Task: estimate the DFT-r2SCAN result for Mg$_{Hf}$-Mg$_{Hf}$ in polar orthorhombic hafnium oxide [Pca2$_{1}$] (remark: Mg_Hf–Mg_Hf(-4) may not be converged).
Answer: (2−/4−) charge transition level above the VBM 1.14 eV

Q: What does r2SCAN with HSE06 band edges give for Se$_{P}$ in monoclinic beryllium diphosphide [C2/c] (Wyckoff position 8f (0.17, 0.06, 0.92), at the chemical potential limit most favorable to the defect)?
A: The formation energy at the VBM for charge state +1 is 0.77 eV, the formation energy at the VBM for charge state 0 is 1.84 eV and the formation energy at the VBM for charge state -1 is 3.60 eV.

Q: What does DFT-r2SCAN give for a dilute Au dopant in NbMn$_{2}$ Laves phase (remark: it replaces Mn)?
A: The solution energy at the solubility limit is 0.82 eV and the misfit volume ΔV is 6.6 Å³ per solute atom.

Q: What does r2SCAN with HSE06 band edges give for Cd$_{i}$ in monoclinic Cd$_{2}$(SO$_{4}$)(OH)$_{2}$ [C2/c] (remark: further charges may be stable)?
A: The (2+/0) charge transition level above the VBM is 3.50 eV and the (2+/0) charge transition level below the CBM is 1.07 eV.

Q: What does DFT-r2SCAN give for the monoclinic Ba$_{2}$Ga$_{2}$SiO$_{7}$ (100) surface [P2$_{1}$] (terminated by a half-occupied layer of Ba, with O beneath, from the bulk band edges)?
A: The IP is 2.89 eV.

Task: estimate the DFT-r2SCAN result for the rhombohedral Sc$_{4}$Pd$_{2}$AuZn (10-11) surface [R-3m] (terminated by a half-occupied layer of Zn, with Sc beneath).
Answer: direction-averaged surface stress (tensile positive) 0.9 N/m

Task: estimate the DFT-HSE06 result for the T2-MgAl$_{2}$C$_{2}$ (0001) surface (Al-terminated, with C beneath, from the bulk band edges).
Answer: CBM depth below vacuum 1.53 eV

Q: What does r2SCAN+rVV10 give for the bismuth-II (110) surface (Bi-terminated, with Bi beneath)?
A: The surface formation energy is 0.46 J m⁻².
Experiment gives Bi (phase not stated) a mean surface energy of 0.55 J/m² (523 K).

Task: estimate the DFT-r2SCAN result for the rhombohedral rubidium iodate (11-20) surface [R3m] (O-terminated, with RbIO beneath).
Answer: surface formation energy 0.25 J m⁻²

Q: What does DFT-r2SCAN give for Zn$_{In}$-Si$_{In}$ in bixbyite indium oxide [Ia-3]?
A: The (+/0) charge transition level above the VBM is 0.28 eV.

Q: What does r2SCAN with HSE06 band edges give for Cl$_{O}$ in tetragonal yttrium molybdate [P-42$_{1}$m] (Wyckoff position 8f (0.04, 0.81, 0.1), at the chemical potential limit most favorable to the defect)?
A: The defect formation energy E^f for a mid-gap Fermi level is 0.49 eV.

Q: What does r2SCAN with HSE06 band edges give for As$_{Si}$ in tetragonal Cd$_{2}$SnSiP$_{4}$ [I-4]?
A: The (+/0) charge transition level above the VBM is 1.36 eV, the (+/0) charge transition level below the CBM is 0.59 eV, the (0/−) charge transition level above the VBM is 1.71 eV and the (0/−) charge transition level below the CBM is 0.24 eV.

Task: estimate the r2SCAN+rVV10 result for the rhombohedral TlTmS$_{2}$ (0001) surface [R-3m] (terminated by a half-occupied layer of Tl, with S beneath).
Answer: surface formation energy 0.33 J m⁻²

Q: What does DFT-HSE06 give for the alpha-cesium chloride (211) surface [Pm-3m] (CsCl-terminated, with CsCl beneath, from the bulk band edges)?
A: The IP is 6.62 eV.
In experiments on CsCl (Pm-3m), the ionisation energy is 7.71 eV (photoelectric threshold).

Task: estimate the r2SCAN with HSE06 band edges result for Si$_{As}$ in orthorhombic arsenic pentoxide [P2$_{1}$2$_{1}$2$_{1}$] (4a position, fractional coordinates 0.12, 0.03, 0.28, equilibrated with the crystal's decomposition phases) (remark: further charges may be stable).
Answer: formation energy at the VBM for charge state +1 2.94 eV, formation energy at the VBM for charge state 0 2.15 eV and formation energy at the VBM for charge state -1 3.44 eV

Task: estimate the r2SCAN+rVV10 with HSE06 band edges result for O$_{P}$ in monoclinic Ca$_{6}$Bi$_{2}$AsP [P2$_{1}$/c] (in the growth limit that most favours this defect).
Answer: formation energy at the VBM for charge state +1 0.69 eV, formation energy at the VBM for charge state 0 2.05 eV and formation energy at the VBM for charge state -1 3.91 eV

Task: estimate the DD-RSH-CAM result for O vacancy in LaBiOS2 [P4/nmm] (remark: further charges may be stable; The perfect crystal gains by a distortion that a defect or a carrier set off in another calculation, so it is probably unstable at 0 K, and these numbers are for the undistorted form).
Answer: (2+/+) charge transition level above the VBM 1.15 eV, (2+/+) charge transition level below the CBM 0.00 eV, (+/0) charge transition level above the VBM 1.15 eV and (+/0) charge transition level below the CBM 0.00 eV

Q: What does r2SCAN with HSE06 band edges give for orthorhombic MgZn$_{2}$S$_{3}$ [Imm2]?
A: The p-type pinning level above the valence band edge is 0.00 eV and the n-type Fermi-level limit below the conduction band edge is 0.14 eV.

Q: What does DFT-r2SCAN give for a neutral Ti vacancy in In2Ti2O7 [C2/m] (Ti-rich)?
A: The ΔE$_{f}$ is 13.78 eV.

Q: What does r2SCAN+rVV10 give for the (001) surface of Ag2In2Se3S [C2] (ending in Ag over Se, from the bulk band edges)?
A: The CBM depth below vacuum is 5.05 eV.

Task: estimate the DFT-r2SCAN result for V$_{Ge}$ (q = 0) in monoclinic BaTm$_{6}$Ge$_{7}$O$_{24}$ [P2$_{1}$/m] (Wyck. 4f, frac. coords [0.26, 0.67, 0.74], Ge-rich regime).
Answer: ΔM$_{tot}$ (excluding 4f moments) 0.0 μB

Q: What does DD-RSH-CAM give for Cl$_{O}$ in hexagonal platinum dioxide [P6$_{3}$mc] (2b site (1/3, 2/3, 0.39))?
A: The (+/0) charge transition level above the VBM is 2.22 eV, the (+/0) charge transition level below the CBM is 1.36 eV, the (0/−) charge transition level above the VBM is 3.51 eV and the (0/−) charge transition level below the CBM is 0.06 eV.

Q: What does r2SCAN with HSE06 band edges give for V$_{Ge}$ in orthorhombic strontium orthogermanate [Fddd] (in the growth limit that most favours this defect) (remark: further charges may be stable)?
A: The defect formation energy E^f for a mid-gap Fermi level is 4.83 eV.

Task: estimate the r2SCAN+rVV10 result for monoclinic RhSeI [P2$_{1}$/m].
Answer: formation energy -0.42 eV per atom